Computed values

Crystal & Space group & Method & Result \\
\hline
gamma-Nb4N3 & I4/mmm & r²SCAN & B$_{0}$ 301 GPa \\
C$_{24}$H$_{24}$Cl$_{6}$Cu$_{2}$N$_{4}$O$_{8}$ & #2 & r2SCAN+rVV10 & 2p-projected electron count per N site in the occupied bands 3.1; centre of gravity of the occupied N 2p states with respect to the top of the valence band -4.44 eV; 1s-projected electron count per H site in the occupied bands 0.6; centre of gravity of the occupied H 1s states with respect to the top of the valence band -6.01 eV; 3d-projected electron count per Cu site in the occupied bands 9.2; centre of gravity of the occupied Cu 3d states with respect to the top of the valence band -2.29 eV \\
SrInBi & Pnma & r2SCAN+rVV10 & Fermi-level density of states g(E$_{F}$) in the presence of SOC 0.15 per eV per atom \\
Zr4Zn2S & C2/m & r²SCAN & unscreened Drude plasma energy 3.07 eV; unscreened plasma energy (minimum over polarisation directions) 2.66 eV; ħω of the lowest plasmon 16.37 eV; plasmonic FOM (−Re ε/Im ε) at 633 nm 0.02; total solar absorptance of an opaque surface 46 %; visible transmittance T$_{vis}$ at a film thickness of 10 nm 28 % \\